Computed values

| Compound | Space group | Theory | Result |
|---|---|---|---|
| NaAgGa2Te4 | I-4 | GGA-PBEsol | mean atomic volume 31.7 Å³/atom |
| BaCaTiSe4 | P2_1/m | PET-OMat-S+D3(BJ) (machine-learned potential) | mean atomic volume 28.2 Å³/atom |
| HfTi5Ga6 | Immm | BEEF-vdW | N(E) within ~0.4 eV of EF 0.744 states/eV per atom |
| Sn2HgSeTe2 | C2 | HSE03 | N(E) within ~0.4 eV of EF 0.341 states/eV per atom |